Simulation summary

| formula | symmetry | system | measured | functional | remark | result |
|---|---|---|---|---|---|---|
| Li2PdFeF7 | Imma | - | - | PBE+U | - | E_form -2.43 eV per atom |
| niobium-three-tin | Pm-3m | at 1.5 GPa | - | PBE | - | near-Fermi-level density of states (DOS, window half-width ≈ 0.2 eV) 1.025 states/eV per atom; Fermi-surface average of v_F 3.005 10⁵ m/s |
| PdAu | R-3m | +1% biaxial strain in the (0001) plane | - | PET-MAD-S 1.6 (machine-learned potential) | - | ΔE vs. the undeformed cell 1.765 meV atom⁻¹; ⟨σ_∥⟩ (tension positive) 1.699 GPa |
| CdIn2Se4 | P-42m | +0.5% biaxial strain in the (001) plane | - | r2SCAN | - | volume 29.5 Å^3/atom |
| SnGeO4 | Cmmm | - | - | PBEsol | - | θ_D from elastic constants 606.9 K |
| monoclinic caesium hydrogen sulphate | - | -1.5% biaxial strain in the (100) plane | - | PBE | - | ΔE vs. the undeformed cell 0.832 meV atom⁻¹; ⟨σ_∥⟩ (tension positive) -0.303 GPa |
| In7P2As5 | R3m | - | - | PET-OMat-S (machine-learned potential) | - | Voigt–Reuss–Hill shear modulus 27.30 GPa; Young's modulus E in the Hill approximation 69.42 GPa; C11 92.48 GPa; C12 31.96 GPa; C13 26.73 GPa; C33 100.1 GPa |
| MoCoGe | P-62m | - | - | LDA | doubtful: it includes the strain energy of another functional's geometry | E_form -0.16 eV per atom |
| Sc2Ge2Te5 | P-3m1 | +4.5% biaxial strain in the (0001) plane, other dimensions held | - | vdW-DF-C09 | - | computed band gap 0.76 eV |
| cubic cesium trichlorogermanate | Pm-3m | - | - | PBEsol | - | harmonic average of the effective mass of holes over crystal directions 0.056 mₑ; Voigt–Reuss–Hill shear modulus 17.10 GPa; Young's modulus E in the Hill approximation 43.46 GPa; C11 67.99 GPa; C12 13.43 GPa |
| ThIr | Cmcm | - | - | r²SCAN+SOC | - | near-Fermi-level density of states (DOS, window half-width ≈ 0.2 eV) 0.574 states/eV per atom; Fermi-surface average of v_F 5.953 10⁵ m/s |
| GaAlInN3 | P3m1 | - | - | PBE0@PBE | - | computed direct band gap 3.859 eV |
| TiNb2TaC4 | P2/m | +1.6% biaxial strain in the (010) plane | - | PET-MAD-S 1.6 (machine-learned potential) | - | volume 11.2 Å^3/atom |
| TaVSe5 | I4mm | - | - | PBEsol | - | near-Fermi-level density of states (DOS, window half-width ≈ 0.2 eV) 0.605 states/eV per atom; spin polarization near the Fermi level 29.67 %; highest spin moment of any atom 0.807 μB |
| In4Ga4Se6TeS | Amm2 | -1% uniaxial strain along [010] | - | PET-OMAD-S (machine-learned potential) | - | ΔE vs. the undeformed cell 0.257 meV atom⁻¹; σ (uniaxial, tension positive) -0.352 GPa |
| Sn3GeSSe7 | - | 2D sheet | - | PBEsol | - | lattice constant a 3.726 Å; b-axis lattice constant 12.88 Å; nearest-neighbor distance averaged over all atoms 2.609 Å; separation of the outermost nuclei along the surface normal 3.301 Å; minimum first-shell coordination distance d_min of S 2.412 Å; longest S–neighbour distance in the first coordination sphere 2.593 Å |
| NiAs-type chromium monoantimonide | - | - | - | LDA | - | magnetic moment 1.15 μB/atom |
| Ba2SrTi3O9 | P4mm | - | - | PBE | - | lattice constant a 3.966 Å; cell length c 12.40 Å; ρ_calc 5.532 g/cc; nearest-neighbor distance averaged over all atoms 2.078 Å |
| bcc elemental iron | Im-3m | -1.2% uniaxial strain along [001] | unstrained Fe (α, bcc, Im-3m): density 7.87 g/cm³ (298 K) | PBEsol | - | ρ_calc 8.614 g/cc; nearest-neighbor distance averaged over all atoms 2.409 Å; minimum first-shell coordination distance d_min of Fe 2.409 Å; longest Fe–neighbour distance in the first coordination sphere 2.409 Å; mean transverse normal strain 0.407 % |
| CdGe2Te3 | P-3m1 | - | - | SevenNet-l3i5 (machine-learned potential) | - | bulk modulus B 46 GPa |
| aluminium monoxycarbide | P-6m2 | at 3 GPa | - | PBEsol | - | static ε_r 14.3 |
| ZrSiN2 | P4/mmm | - | - | PET-MAD-S 1.6 (machine-learned potential) | - | C44 61.70 GPa; isotropic Poisson ratio (VRH) 0.287; polycrystalline P-wave velocity 7.809 km/s; S-wave velocity of the polycrystalline material 4.271 km/s; θ_D from elastic constants 632.6 K |
| rock salt titanium(III) nitride | Fm-3m | +0.75% biaxial strain in the (001) plane | unstrained TiN (rock-salt (B1), Fm-3m): band gap 0 eV (a metal, no gap) | optB88-vdW | - | computed band gap 0.00 eV |
| Cd2SnGeO6 | R3 | +2.4% biaxial strain in the (0001) plane | - | PBE | - | ⟨σ_∥⟩ (tension positive) 6.922 GPa |